First-principles data

Crystal & Space group & Theory & Cell volume per atom [Å3/atom] \\
\hline
LaPd₂Al & R-3m & optB86b-vdW & 20.6 \\